compound, case, functional, remark, activation barrier from the separately adsorbed reactants [eV]
c-[C(CCH2)CHCH(O)CHCHCH]* + O* → c-[C(CCH)CHCH(O)CHCHCH]* + OH* on Mo(111), -, optB88-vdW//rev-vdW-DF2, the same calculation in rev-vdW-DF2 missed its lab check, 1.11
the reaction CHCHCCHO* + O* → CHCHCCO* + OH* on Ru(10-15), -, RPBE//rev-vdW-DF2, -, 1.93
reaction Rh(EtCp)(cod)* + O* → Rh(cyclo[CH2CH2CHCHCH2CHCHCH])(EtCp)* + OH* on Rh(111), "cod: 1,5-cyclooctadiene", RPBE//rev-vdW-DF2, -, 1.79